Computed values

We ran HSE06 on In1 Sb2 Sn1 (R-3m) and found that its N(E) within ~0.4 eV of EF is 0.444 states/eV per atom.